formula & space group & case & theory & remark & result & measured \\
\hline
chalcopyrite AgAlS$_{2}$ & - & point defect $\mathrm{Pd_{Al}}$, 1/8 substitution & r²SCAN & - & net spin moment of the cell 3 μB; largest spin moment on one atom 1.020 μB & - \\
trigonal KNaTeBr$_{6}$ & P312 & neutral point defect $\mathrm{K_{i}}$, supercell of 27 atoms & TASK & - & net spin moment of the cell 1 μB; largest spin moment on one atom 0.135 μB & - \\
cubic MnAl & Pm-3m & - & HSE12s & - & net spin moment of the cell 56.32 μB; largest spin moment on one atom 3.745 μB & MnAl (τ, P4/mmm): ordered moment 1.94 μB (for Mn) \\
trigonal CdHgZnS$_{3}$ & P3m1 & neutral point defect $\mathrm{F_{i}}$, supercell of 24 atoms & r²SCAN & doubtful & net spin moment of the cell 0.481 μB; largest spin moment on one atom 0.042 μB & - \\
rhombohedral Bi$_{2}$FeAlO$_{6}$ & R-3 & point defect $\mathrm{Cd_{Fe}}$, 1/4 substitution & TASK & not the ground state & net spin moment of the cell 14 μB; largest spin moment on one atom 4.097 μB & - \\
rhombohedral Cd$_{7}$Se$_{5}$Te$_{2}$ & R3m & point defect $\mathrm{In_{Cd}}$ (site 7 of 7), 1/21 substitution & r²SCAN+D3(BJ)-ATM & doubtful: the moment doesn't fit the electron count, so bands are partly filled on this k-mesh & net spin moment of the cell 0.556 μB; largest spin moment on one atom 0.121 μB & - \\
trigonal Hf$_{3}$Sn$_{2}$S$_{7}$Se$_{3}$ & P3m1 & point defect $\mathrm{As_{Se}}$ (site 3 of 3), 1/9 substitution & r²SCAN+rVV10 & doubtful: the moment doesn't fit the electron count, so bands are partly filled on this k-mesh & net spin moment of the cell 0.750 μB; largest spin moment on one atom 0.188 μB & - \\
trigonal Ti$_{2}$NbRu$_{6}$Al$_{3}$ & P-3m1 & point defect $\mathrm{Mn_{Nb}}$, 1/4 substitution & HSEsol & doubtful & net spin moment of the cell 2.277 μB & - \\
hexagonal ordered W$_{0.25}$Mo$_{0.75}$Se$_{2}$ & P-6m2 & point defect $\mathrm{P_{Se}}$ (site 3 of 4), with 12.5% phosphorus & DD-r²SCANH & doubtful & net spin moment of the cell 0.439 μB; largest spin moment on one atom 0.226 μB & - \\
MoVS2Se2 & P-6m2 & Sb substituting for Mo, 1 in 4 & rVV10 & doubtful & net spin moment of the cell 3.514 μB & - \\
tetragonal K$_{2}$GeCl$_{6}$ & I4/m & neutral point defect $\mathrm{H_{i}}$, supercell of 36 atoms & optPBE-vdW & doubtful: the moment doesn't fit the electron count, so bands are partly filled on this k-mesh & net spin moment of the cell 0.752 μB; largest spin moment on one atom 0.203 μB & - \\
tetragonal Ba$_{2}$CuWO$_{6}$ & I4/mmm & neutral point defect $\mathrm{V_{Ba}}$, supercell of 30 atoms & r²SCAN+D3(BJ)-ATM & doubtful: the moment doesn't fit the electron count, so bands are partly filled on this k-mesh & net spin moment of the cell 4.625 μB; largest spin moment on one atom 0.928 μB & - \\